Computed values

1. ZrTeI₂ (C2/m, monoclinic): HSE06 V/N 41.9 Å3/atom
2. KAlMo2O8 (P-3m1): r2SCAN V/N 15.6 Å3/atom